reaction Mo(Cp)* + O* → Mo* + cyclo[CH(O)CHCHCHCH]* on Mo(110) by RPBE//rev-vdW-DF2 (remark: the saddle has no imaginary mode on a rigid slab; the saddle is only one stage's, and another may be higher; a lower path, on which other bonds change too, may exist; the barrier may be far too high, as the path may not begin at the reactant's lowest pose; DFT didn't follow the whole path) -> E_act vs. separately adsorbed reactants 2.32 eV
the reaction Ru(dmbd)(CO)3* + O* → Ru(CH3C(CH)C(CH2)CH3)(CO)3* + OH* on Ru(0001) precovered with 5.0 O per nm², 1.59 nm² cell, dmbd: 2,3-dimethylbutadiene by rev-vdW-DF2 (remark: this method missed its lab check on clean surfaces' barriers) -> E_act vs. separately adsorbed reactants 1.50 eV
elementary step cyclo[CCH₂CH₂CHCHCHCH₂CH]* + O* -> cyclo[CCCH₂CH₂CHCHCHCH₂]* + OH* on the Rh(211) surface by r2SCAN+rVV10//rev-vdW-DF2 (remark: the same calculation in rev-vdW-DF2 missed its lab check; the slab's lower magnetic state isn't used) -> E_act vs. separately adsorbed reactants 0.91 eV